Crystal  Symmetry  Case  Method  Result
Hg4Se3Te  P3m1  -  DFT-PBEsol  G_VRH 13.34 GPa; polycrystalline Young's modulus (Hill) 36.62 GPa; C11 66.60 GPa; C12 42.47 GPa; C13 33.77 GPa; C33 78.66 GPa
GeNiZr  P4/nmm  -  PET-OMat-S (machine-learned potential)  G_VRH 76.94 GPa; polycrystalline Young's modulus (Hill) 196.1 GPa; C11 215.7 GPa; C12 85.03 GPa; C13 116.7 GPa; C33 243.4 GPa
AlCa3O  Pm-3m  -  SevenNet-0 (machine-learned potential)  G_VRH 31.87 GPa; polycrystalline Young's modulus (Hill) 81.16 GPa; C11 92.70 GPa; C12 43.10 GPa; C44 37.69 GPa; Poisson's ratio (Hill) 0.273
IrMgRhTi  F-43m  -  HISS  G_VRH 135.6 GPa; polycrystalline Young's modulus (Hill) 336.5 GPa; C11 398.1 GPa; C12 125.3 GPa; C44 135.1 GPa; Poisson's ratio (Hill) 0.241
AsBiCaO6  P312  -  MACE-MPA-0 (machine-learned potential)  G_VRH 47.44 GPa; polycrystalline Young's modulus (Hill) 123.3 GPa; ω_max(Γ) of the simulation cell 610.8 1/cm; mixing energy relative to CaBi2O6 and CaAs2O6 in the P-31m structure 19.98 meV/atom; Poisson's ratio (Hill) 0.299; polycrystalline longitudinal sound velocity 5.396 km s⁻¹
Ta8CoSi3  P422  -  SevenNet-l3i5 (machine-learned potential)  G_VRH 65.08 GPa; polycrystalline Young's modulus (Hill) 176.9 GPa; ω_max(Γ) of the simulation cell 431.7 1/cm; mixing energy relative to Ta2Si and Ta2Co in the I4/mcm structure -0.430 meV/atom; Poisson's ratio (Hill) 0.359; polycrystalline longitudinal sound velocity 4.676 km s⁻¹
In2AlGaTe4  Cm  -  PET-OMat-S (machine-learned potential)  G_VRH 9.84 GPa; polycrystalline Young's modulus (Hill) 23.69 GPa; ω_max(Γ) of the simulation cell 320.9 1/cm; mixing energy relative to InAlTe2 and InGaTe2 in the Cm structure -0.242 meV/atom; Poisson's ratio (Hill) 0.204; polycrystalline longitudinal sound velocity 2.245 km s⁻¹
Sc2SeTe2  R-3m  -  r2SCAN+rVV10  G_VRH 22.41 GPa; polycrystalline Young's modulus (Hill) 54.72 GPa; C11 88.54 GPa; C12 20.86 GPa; C13 12.18 GPa
Br2CaCdO2Pb  Cm  -  SevenNet-l3i5 (machine-learned potential)  G_VRH 11.03 GPa; polycrystalline Young's modulus (Hill) 29.13 GPa; Poisson's ratio (Hill) 0.321; polycrystalline longitudinal sound velocity 2.718 km s⁻¹; polycrystalline shear wave velocity 1.395 km s⁻¹; ΘD (elastic) 163.4 K
ordered Ba0.5Ca0.5F2  Cmcm  -  PET-MAD-S 1.6 (machine-learned potential)  G_VRH 21.25 GPa; polycrystalline Young's modulus (Hill) 55.29 GPa; Poisson's ratio (Hill) 0.301; polycrystalline longitudinal sound velocity 4.451 km s⁻¹; polycrystalline shear wave velocity 2.374 km s⁻¹; ΘD (elastic) 298.0 K
AgAuBi6Sn4  P1  -  PET-MAD-S 1.6 (machine-learned potential)  G_VRH 10.34 GPa; polycrystalline Young's modulus (Hill) 28.39 GPa; ω_max(Γ) of the simulation cell 154.7 1/cm; mixing energy relative to AgSn2Bi3 and AuSn2Bi3 in the Cc structure -1.032 meV/atom; Poisson's ratio (Hill) 0.372; polycrystalline longitudinal sound velocity 2.609 km s⁻¹
Hg2Te3Zn  I-4m2  -  SOGGA  G_VRH 16.51 GPa; polycrystalline Young's modulus (Hill) 44.24 GPa; C11 71.94 GPa; C12 26.80 GPa; C13 39.56 GPa; C33 59.05 GPa
Cs2PbS4Th  P2/m  -  MACE-MPA-0+D3(BJ) (machine-learned potential)  G_VRH 19.63 GPa; polycrystalline Young's modulus (Hill) 49.94 GPa; ω_max(Γ) of the simulation cell 273.9 1/cm; Poisson's ratio (Hill) 0.272; polycrystalline longitudinal sound velocity 3.380 km s⁻¹; polycrystalline shear wave velocity 1.892 km s⁻¹
Br6CaLi2Pb  R3  -  PET-OMAD-S (machine-learned potential)  G_VRH 9.17 GPa; polycrystalline Young's modulus (Hill) 24.13 GPa; C11 35.32 GPa; C12 18.51 GPa; C13 15.23 GPa; C33 29.21 GPa
AgAlSnTe4  I-4  -  MACE-MPA-0 (machine-learned potential)  G_VRH 12.71 GPa; polycrystalline Young's modulus (Hill) 32.58 GPa; C11 33.86 GPa; C12 17.39 GPa; C13 21.39 GPa; C33 37.66 GPa
In3Na3S2Se4  C2/m  -  DFT-PBEsol  G_VRH 22.98 GPa; polycrystalline Young's modulus (Hill) 58.70 GPa; ω_max(Γ) of the simulation cell 246.7 1/cm; mixing energy relative to NaInSe2 and NaInS2 in the P-3m1 structure 5.334 meV/atom; Poisson's ratio (Hill) 0.277; polycrystalline longitudinal sound velocity 3.941 km s⁻¹
Al2RhRu2Ti  P4mm  -  PET-OMat-S (machine-learned potential)  G_VRH 99.91 GPa; polycrystalline Young's modulus (Hill) 255.8 GPa; C11 334.2 GPa; C12 129.1 GPa; C13 117.6 GPa; C33 349.1 GPa
RbN3 (rubidium azide)  P4/mmm  -  SevenNet-l3i5+D3(BJ) (machine-learned potential)  G_VRH 6.85 GPa; polycrystalline Young's modulus (Hill) 18.58 GPa; C11 32.90 GPa; C12 11.40 GPa; C13 11.66 GPa; C33 69.50 GPa
GaMgPd2  P4/mmm  -  PET-OMat-S (machine-learned potential)  G_VRH 29.97 GPa; polycrystalline Young's modulus (Hill) 82.87 GPa; C11 161.2 GPa; C12 74.71 GPa; C13 113.8 GPa; C33 131.1 GPa
GaRh4TiZn2  P4/mmm  -  PET-OMat-S (machine-learned potential)  G_VRH 82.37 GPa; polycrystalline Young's modulus (Hill) 215.0 GPa; C11 297.8 GPa; C12 112.7 GPa; C13 139.8 GPa; C33 276.5 GPa
KPb2RbS3  Cm  -  DFT (LDA)  G_VRH 10.78 GPa; polycrystalline Young's modulus (Hill) 26.06 GPa; ω_max(Γ) of the simulation cell 274.9 1/cm; Poisson's ratio (Hill) 0.208; polycrystalline longitudinal sound velocity 2.382 km s⁻¹; polycrystalline shear wave velocity 1.445 km s⁻¹
Ni2PtSi  I4/mcm  -  MACE-MPA-0 (machine-learned potential)  G_VRH 78.19 GPa; polycrystalline Young's modulus (Hill) 208.0 GPa; C11 319.6 GPa; C12 128.6 GPa; C13 150.3 GPa; C33 344.7 GPa
BaCuZnSn  R3m  -  SevenNet-0 (machine-learned potential)  G_VRH 9.61 GPa; polycrystalline Young's modulus (Hill) 26.82 GPa; C11 62.99 GPa; C12 48.20 GPa; C13 31.37 GPa; C33 49.12 GPa
Ir7Cu  Fm-3m  -  GFN1-xTB (tight binding)  G_VRH 93.40 GPa; polycrystalline Young's modulus (Hill) 241.0 GPa; C11 289.2 GPa; C12 142.1 GPa; C44 109.6 GPa; Poisson's ratio (Hill) 0.290
As4HfIr4Zr3  P-43m  -  BEEF-vdW  G_VRH 56.95 GPa; polycrystalline Young's modulus (Hill) 151.7 GPa; ω_max(Γ) of the simulation cell 235.2 1/cm; mixing energy relative to ZrIrAs and HfIrAs in the F-43m structure -0.222 meV/atom; Poisson's ratio (Hill) 0.332; polycrystalline longitudinal sound velocity 4.583 km s⁻¹
BeHg2Se5Zn2  I-4m2  -  PET-OMAD-S (machine-learned potential)  G_VRH 23.76 GPa; polycrystalline Young's modulus (Hill) 62.94 GPa; C11 94.84 GPa; C12 30.74 GPa; C13 50.62 GPa; C33 84.40 GPa
CaF4Hg  P4/nmm  periodic 2/2 multilayer  PET-MAD-S 1.6 (machine-learned potential)  G_VRH 30.49 GPa; polycrystalline Young's modulus (Hill) 82.43 GPa; Poisson's ratio (Hill) 0.352; polycrystalline longitudinal sound velocity 4.594 km s⁻¹; polycrystalline shear wave velocity 2.198 km s⁻¹; ΘD (elastic) 306.2 K
Nb2Ni  I4/mcm  -  PET-OMat-S (machine-learned potential)  G_VRH 58.36 GPa; polycrystalline Young's modulus (Hill) 158.5 GPa; C11 261.2 GPa; C12 152.5 GPa; C13 139.6 GPa; C33 289.2 GPa
Ag2Na4ORb2S3  Pm  -  DFT-HSE06  G_VRH 5.26 GPa; polycrystalline Young's modulus (Hill) 14.40 GPa; ω_max(Γ) of the simulation cell 558.2 1/cm; Poisson's ratio (Hill) 0.369; polycrystalline longitudinal sound velocity 2.902 km s⁻¹; polycrystalline shear wave velocity 1.323 km s⁻¹
Nb3Ta4  P6/mmm  -  DFT-HSE06  G_VRH 48.83 GPa; polycrystalline Young's modulus (Hill) 135.2 GPa; C11 252.3 GPa; C12 161.8 GPa; C13 154.6 GPa; C33 315.9 GPa
TaZrS3Te  P3m1  -  rVV10  G_VRH 19.94 GPa; polycrystalline Young's modulus (Hill) 52.21 GPa; C11 137.0 GPa; C12 48.49 GPa; C13 12.73 GPa; C33 51.06 GPa
ordered Hg0.5Zn0.5Se  Pmc2_1  -  PET-OMat-S (machine-learned potential)  G_VRH 18.86 GPa; polycrystalline Young's modulus (Hill) 49.99 GPa; Poisson's ratio (Hill) 0.326; polycrystalline longitudinal sound velocity 3.345 km s⁻¹; polycrystalline shear wave velocity 1.701 km s⁻¹; ΘD (elastic) 189.2 K